Computed values

* Zn8TeSe7 (F-43m), holes: HSE06 + SOC peak τ-scaled power factor σS²/τ at 300 K 6.2 ×10¹⁰ W/(m K² s), peak τ-scaled power factor σS²/τ at 600 K 18 ×10¹⁰ W/(m K² s), peak τ-scaled power factor σS²/τ at 900 K 31 ×10¹⁰ W/(m K² s)
* tetragonal GeMn3: r²SCAN average linear TEC at T = 100 K 12.7 10⁻⁶/K, average linear TEC at T = 200 K 19.6 10⁻⁶/K, average linear TEC at T = 300 K 22.0 10⁻⁶/K, average linear TEC at T = 400 K 23.0 10⁻⁶/K, average linear TEC at T = 500 K 24.0 10⁻⁶/K
* MnSe5Zn4 (Cm, no. 8): r²SCAN calculated Eg^dir 1.91 eV
* Bi2NiRuZr2 (I-42d, no. 122): HSE06 + SOC undoped conductivity σ divided by scattering time τ at 600 K 0.0081 ×10¹⁸ per Ω m s, undoped conductivity σ divided by scattering time τ at 900 K 0.14 ×10¹⁸ per Ω m s